Computed values

compound & case & functional & isotropic ¹⁴N hyperfine coupling a [MHz] & axial ¹⁴N hyperfine coupling b (A∥ = a + 2b) [MHz] & quadrupole coupling eQVzz/h of ¹⁴N [MHz] & net spin on the atom (in its Voronoi cell) [electrons] \\
\hline
w-AlN & vacancy on the N sublattice, charge +2, spin 1/2, about C3v symmetry, nucleus: N with 4 Al at 1.83 to 1.92 Å, 1.83 Å from the atom with the most spin, mean of 6 alike & DD-PBE0 on HSE06 geometries & 3.43 & 1.01 & 0.42 & 0.019 \\